cubic V6MoAl (space group Pm-3, cubic), neutral Mo on the vanadium site, 32-atom host supercell
functional: HSE06
density of electronic states g(E) within roughly 0.4 eV on either side of the Fermi level: 0.679 states/eV per atom

monoclinic ordered Sr4Te0.5Se2.5 (space group C2/m, monoclinic)
functional: PBEsol
density of electronic states g(E) within roughly 0.4 eV on either side of the Fermi level: 0.297 states/eV per atom
mixing energy relative to Sr4Te3 and Sr4Se3 in the R-3m structure: 10.17 meV per atom

FePd3Ni4 (space group I4/mmm)
functional: PBEsol
density of electronic states g(E) within roughly 0.4 eV on either side of the Fermi level: 1.080 states/eV per atom
electron spin polarization in an energy window around EF: -47.67 %
max. atomic spin moment ms: 3.014 μ_B

orthorhombic Sc4AsTe3 (space group Cmmm, orthorhombic)
functional: PBEsol
density of electronic states g(E) within roughly 0.4 eV on either side of the Fermi level: 0.553 states/eV per atom

monoclinic HfZrTa2Se8 (space group Cm, monoclinic), Sb substituting for Se (site 6 of 8), 1/16 substitution
functional: rVV10
density of electronic states g(E) within roughly 0.4 eV on either side of the Fermi level: 0.407 states/eV per atom

tetragonal CaLa2Pd3 (space group P4/mmm, tetragonal)
functional: PBEsol
density of electronic states g(E) within roughly 0.4 eV on either side of the Fermi level: 0.644 states/eV per atom

orthorhombic Co5Pt6Ni (space group Immm, orthorhombic)
functional: PBEsol
density of electronic states g(E) within roughly 0.4 eV on either side of the Fermi level: 1.199 states/eV per atom
electron spin polarization in an energy window around EF: -49.92 %
max. atomic spin moment ms: 1.878 μ_B

YCuSi (space group P4/nmm)
functional: HISS
density of electronic states g(E) within roughly 0.4 eV on either side of the Fermi level: 0.234 states/eV per atom

monoclinic Ti5Zn2Ga5 (space group C2/m, monoclinic)
functional: optPBE-vdW
density of electronic states g(E) within roughly 0.4 eV on either side of the Fermi level: 0.623 states/eV per atom

TaSn3S2Se6 (space group P3m1)
functional: HSE06+D3(BJ)
density of electronic states g(E) within roughly 0.4 eV on either side of the Fermi level: 0.172 states/eV per atom

cubic Ta3Sn (space group Pm-3n, cubic)
functional: GAM
density of electronic states g(E) within roughly 0.4 eV on either side of the Fermi level: 0.958 states/eV per atom

cubic LaAg4Sn (space group F-43m, cubic), neutral Sn on the Ag site, 24-atom host supercell
functional: AM05
density of electronic states g(E) within roughly 0.4 eV on either side of the Fermi level: 0.493 states/eV per atom

monoclinic GeSiCSn (space group Pm, monoclinic), neutral vacant Sn site (site 2 of 2), 32-atom host supercell
functional: LDA
density of electronic states g(E) within roughly 0.4 eV on either side of the Fermi level: 0.225 states/eV per atom

tetragonal YRuSi (space group P4/nmm, tetragonal), neutral native Ru interstitial, 24-atom host supercell
functional: HISS
density of electronic states g(E) within roughly 0.4 eV on either side of the Fermi level: 0.420 states/eV per atom

monoclinic ordered PtSe1.5Te0.5 (space group Pm, monoclinic)
functional: HSE06+D3(BJ)
density of electronic states g(E) within roughly 0.4 eV on either side of the Fermi level: 0.207 states/eV per atom

Pd2In (space group C2/m), neutral Pd vacancy (next to 6 In and 6 Pd), 36-atom cell
functional: r2SCAN+D3(BJ)
density of electronic states g(E) within roughly 0.4 eV on either side of the Fermi level: 0.328 states/eV per atom

MgAu5Al (space group P4/mmm)
functional: HSE06
density of electronic states g(E) within roughly 0.4 eV on either side of the Fermi level: 0.249 states/eV per atom

tetragonal TaNi2Ge3 (space group P4/mmm, tetragonal)
functional: BEEF-vdW
density of electronic states g(E) within roughly 0.4 eV on either side of the Fermi level: 0.576 states/eV per atom

orthorhombic NbMoS2Se2 (space group Imm2, orthorhombic), neutral vacant Se site (next to 3 Mo), 24-atom host supercell
functional: HSE06
density of electronic states g(E) within roughly 0.4 eV on either side of the Fermi level: 0.299 states/eV per atom

monoclinic ordered Sn0.5Si3.5C (space group Cm, monoclinic), neutral vacant Si site (site 2 of 7), 30-atom host supercell
functional: rMS-RPBEl
density of electronic states g(E) within roughly 0.4 eV on either side of the Fermi level: 0.091 states/eV per atom

tetragonal Hf2NbPd9 (space group P4/mmm, tetragonal)
functional: r2SCAN+SOC
density of electronic states g(E) within roughly 0.4 eV on either side of the Fermi level: 0.711 states/eV per atom

monoclinic Mo3Al8 (space group C2/m, monoclinic), Au substituting for Al (site 4 of 4), 1/24 substitution
functional: HSE06
density of electronic states g(E) within roughly 0.4 eV on either side of the Fermi level: 0.184 states/eV per atom

monoclinic Pd4CuIn (space group C2/m, monoclinic), Zn substituting for Pd (next to 2 Cu, 3 In and 7 Pd), 1/24 substitution
functional: r2SCAN
density of electronic states g(E) within roughly 0.4 eV on either side of the Fermi level: 0.412 states/eV per atom

rhombohedral Hf2Zr2VN5 (space group R-3m, rhombohedral), S substituting for N (next to 3 Hf and 3 Zr), 1/20 substitution
functional: PBEsol
remark: doubtful: the cells may differ in a second way, such as a distortion that only some of them made, so their differences needn't come from the stated change
density of electronic states g(E) within roughly 0.4 eV on either side of the Fermi level: 0.409 states/eV per atom

cubic PdCu4Sb (space group F-43m, cubic), Li substituting for Cu, 1/16 substitution
functional: PBEsol
density of electronic states g(E) within roughly 0.4 eV on either side of the Fermi level: 0.415 states/eV per atom

monoclinic Ti5Pd2NiSi8 (space group Pm, monoclinic), Ta substituting for Ti (site 3 of 5), doped with 20% tantalum
functional: LDA
density of electronic states g(E) within roughly 0.4 eV on either side of the Fermi level: 0.501 states/eV per atom

orthorhombic Zr4CuC2 (space group Cmcm, orthorhombic)
functional: r2SCAN+SOC
density of electronic states g(E) within roughly 0.4 eV on either side of the Fermi level: 0.577 states/eV per atom

211 MAX phase Ta2AlC, Sc substituting for Ta, 1/16 substitution
functional: rMS-RPBEl
density of electronic states g(E) within roughly 0.4 eV on either side of the Fermi level: 0.294 states/eV per atom

orthorhombic La2ScIr4Sb3 (space group C222, orthorhombic)
functional: r2SCAN-L
density of electronic states g(E) within roughly 0.4 eV on either side of the Fermi level: 0.632 states/eV per atom

SrCu (space group P63/mmc)
functional: HISS
remark: doubtful
density of electronic states g(E) within roughly 0.4 eV on either side of the Fermi level: 0.442 states/eV per atom

tetragonal Ti3B2 (space group P4/mbm, tetragonal), neutral vacant B site, 30-atom host supercell
functional: HSE06
density of electronic states g(E) within roughly 0.4 eV on either side of the Fermi level: 0.767 states/eV per atom

tetragonal CaTaNi6 (space group P4/mmm, tetragonal)
functional: r2SCAN
density of electronic states g(E) within roughly 0.4 eV on either side of the Fermi level: 0.817 states/eV per atom